{"compound": "TiN(100) (clean surface)", "system": "reaction [C4H9S]* + AlHMe2 → Me* + [C4H9S]AlHMe (AlHMe2 = hydridodimethylaluminium) at a full inhibitor layer of butanethiol (bound by BuSH → C4H9S* + ½ H2; 5.6 per nm²), supercell area of 1.78 nm²", "method": "r²SCAN+rVV10", "remark": "other bonds change too; the reference layer relaxed to a lower form", "reacting Al–S bond distance at the saddle point [Å]": 2.64, "reacting C–Ti bond distance at the saddle point [Å]": 2.75, "reacting Al–C bond distance at the saddle point [Å]": 1.95}